crystal & symmetry & functional & result \\
\hline
copper cadmium gallium sulfide CuCd$_{2}$GaS$_{4}$ & I-4, tetragonal & the study of doping limits (r2SCAN, against HSE06's band edges) & n-type doping limit below the conduction-band bottom 0.08 eV; p-type doping limit above the valence-band top 0.36 eV \\
LiNbO3-type TiZnO$_{3}$ & - & the study of doping limits (r2SCAN, against HSE06's band edges) & n-type doping limit below the conduction-band bottom 0.91 eV; p-type doping limit above the valence-band top 2.05 eV \\
NaInSi2O6 & C2/c & the study of doping limits (r2SCAN, against HSE06's band edges) & n-type doping limit below the conduction-band bottom 0.68 eV \\
beryllium zinc tin arsenide BeZnSn$_{2}$As$_{4}$ & I-4, tetragonal & the study of doping limits (r2SCAN, against HSE06's band edges) & n-type doping limit below the conduction-band bottom 0.047 eV; p-type doping limit above the valence-band top -0.27 eV \\
ZnCu$_{2}$GeTe$_{3}$S & Cm, monoclinic & the study of doping limits (r2SCAN+rVV10, against HSE06's band edges) & n-type doping limit below the conduction-band bottom 0.20 eV; p-type doping limit above the valence-band top -0.29 eV; lower doping limit -0.29 eV \\
InAsTe3 & R3m & the study of doping limits (r2SCAN+rVV10, against HSE06's band edges) & n-type doping limit below the conduction-band bottom 0.33 eV \\
barium calcium silicide BaCaSi & Pnma, orthorhombic & the study of doping limits (r2SCAN+rVV10, against HSE06's band edges) & n-type doping limit below the conduction-band bottom -0.858 eV \\
rhombohedral Al$_{4}$C$_{3}$ & - & the study of doping limits (r2SCAN+rVV10, against HSE06's band edges) & n-type doping limit below the conduction-band bottom -0.18 eV; p-type doping limit above the valence-band top 0.08 eV \\
InZnAsTe & R3m, rhombohedral & the study of doping limits (r2SCAN+rVV10, against HSE06's band edges) & n-type doping limit below the conduction-band bottom -0.10 eV; p-type doping limit above the valence-band top 0.06 eV \\
half-Heusler ZnLiP & - & the study of doping limits (r2SCAN, against HSE06's band edges) & n-type doping limit below the conduction-band bottom 0.66 eV; p-type doping limit above the valence-band top -0.29 eV \\
Cu8GeS6 & Pmn21 & the study of doping limits (r2SCAN, against HSE06's band edges) & n-type doping limit below the conduction-band bottom 0.99 eV; p-type doping limit above the valence-band top 0.12 eV; lower doping limit 0.12 eV \\
cadmium aluminum bismuth telluride CdAlBiTe & R3m, rhombohedral & the study of doping limits (r2SCAN, against HSE06's band edges) & n-type doping limit below the conduction-band bottom -0.52 eV; p-type doping limit above the valence-band top 0.19 eV \\
Cu2Ga2Te3Se & C2 & the study of doping limits (r2SCAN+rVV10, against HSE06's band edges) & n-type doping limit below the conduction-band bottom 0.693 eV; p-type doping limit above the valence-band top -0.35 eV \\
rubidium magnesium hydride Rb$_{2}$MgH$_{4}$ & Pnma, orthorhombic & the study of doping limits (r2SCAN, against HSE06's band edges) & n-type doping limit below the conduction-band bottom 0.62 eV \\
barium gallium oxide Ba$_{5}$Ga$_{6}$O$_{14}$ & Cmc2$_{1}$, orthorhombic & the study of doping limits (r2SCAN, against HSE06's band edges) & n-type doping limit below the conduction-band bottom 0.58 eV \\
copper zinc indium sulfide CuZn$_{3}$InS$_{5}$ & P1, triclinic & the study of doping limits (r2SCAN, against HSE06's band edges) & n-type doping limit below the conduction-band bottom 0.64 eV; p-type doping limit above the valence-band top 0.52 eV; higher doping limit 0.64 eV \\
strontium zinc oxide SrZn$_{7}$O$_{8}$ & P3m1, trigonal & the study of doping limits (r2SCAN, against HSE06's band edges) & n-type doping limit below the conduction-band bottom -1.25 eV; p-type doping limit above the valence-band top 0.77 eV \\
BeSiSb$_{2}$ & I-42d, tetragonal & the study of doping limits (r2SCAN+rVV10, against HSE06's band edges) & n-type doping limit below the conduction-band bottom 0.28 eV; p-type doping limit above the valence-band top -0.24 eV \\
Cd3Te2Se & Cc & the study of doping limits (r2SCAN+rVV10, against HSE06's band edges) & n-type doping limit below the conduction-band bottom -0.50 eV; p-type doping limit above the valence-band top -0.19 eV; higher doping limit -0.19 eV \\
indium gallium antimonide InGa$_{7}$Sb$_{8}$ & F-43m, cubic & the study of doping limits (r2SCAN+rVV10, against HSE06's band edges) & n-type doping limit below the conduction-band bottom -0.33 eV; p-type doping limit above the valence-band top -0.71 eV \\
radium zirconium oxide Ra$_{4}$Zr$_{3}$O$_{10}$ & I4/mmm, tetragonal & the study of doping limits (r2SCAN, against HSE06's band edges) & n-type doping limit below the conduction-band bottom -0.27 eV; p-type doping limit above the valence-band top 1.01 eV \\
calcium aluminum oxide Ca$_{3}$Al$_{2}$O$_{6}$ & I4/mmm, tetragonal & the study of doping limits (r2SCAN, against HSE06's band edges) & n-type doping limit below the conduction-band bottom 0.68 eV; p-type doping limit above the valence-band top 0.32 eV; lower doping limit 0.32 eV \\
Cu2BeGeTe4 & I-4 & the study of doping limits (r2SCAN, against HSE06's band edges) & n-type doping limit below the conduction-band bottom 0.19 eV; p-type doping limit above the valence-band top -0.15 eV \\
K2SnTe3 & Cmce & the study of doping limits (r2SCAN, against HSE06's band edges) & n-type doping limit below the conduction-band bottom 0.36 eV; p-type doping limit above the valence-band top 0.02 eV \\
SrN$_{6}$ & Fddd, orthorhombic & the study of doping limits (r2SCAN, against HSE06's band edges) & n-type doping limit below the conduction-band bottom -0.11 eV; p-type doping limit above the valence-band top 2.77 eV \\
stannite-type GaZn$_{2}$CuSe$_{4}$ & - & the study of doping limits (r2SCAN, against HSE06's band edges) & n-type doping limit below the conduction-band bottom 0.54 eV; p-type doping limit above the valence-band top 0.26 eV \\
CaCd2Se2S & Cmc21 & the study of doping limits (r2SCAN+rVV10, against HSE06's band edges) & n-type doping limit below the conduction-band bottom 0.09 eV; p-type doping limit above the valence-band top 0.31 eV; lower doping limit 0.09 eV \\
Hg3ZnTe4 & I-42m & the study of doping limits (r2SCAN+rVV10, against HSE06's band edges) & n-type doping limit below the conduction-band bottom -0.31 eV; p-type doping limit above the valence-band top -0.42 eV \\
lead gallium telluride PbGa$_{2}$Te$_{4}$ & Cccm, orthorhombic & the study of doping limits (r2SCAN+rVV10, against HSE06's band edges) & n-type doping limit below the conduction-band bottom 0.27 eV; p-type doping limit above the valence-band top 0.47 eV \\
bismuth tungsten oxide Bi$_{6}$WO$_{12}$ & R-3, rhombohedral & the study of doping limits (r2SCAN+rVV10, against HSE06's band edges) & n-type doping limit below the conduction-band bottom 1.10 eV; p-type doping limit above the valence-band top 0.90 eV \\
barium indium telluride BaIn$_{2}$Te$_{4}$ & Cccm, orthorhombic & the study of doping limits (r2SCAN+rVV10, against HSE06's band edges) & n-type doping limit below the conduction-band bottom -0.40 eV; p-type doping limit above the valence-band top 0.32 eV; lower doping limit -0.40 eV \\
CdIn2GeAs4 & I-42m & the study of doping limits (r2SCAN+rVV10, against HSE06's band edges) & n-type doping limit below the conduction-band bottom -0.29 eV; p-type doping limit above the valence-band top 0.13 eV \\